With r2SCAN+rVV10, we obtain for a Hf atom (bonded to 4 Br, and to 2 O of the surface) of intact adsorbed HfBr4 on OH-terminated α-cristobalite SiO2(101) bearing 4.9 single Si–OH groups per square nanometer (adsorbed at an areal density of 0.61/nm²) a minimum Hf–Br bond length of 2.46 Å, a Hf-Br bond length (max) of 2.59 Å, a d_min(Hf_ads–O_surf) of 2.26 Å, a distance from Hf to the farthest surface O atom bonded to it of 2.47 Å and a height h above the top non-H atom of the adsorbate-free slab of 1.6 Å.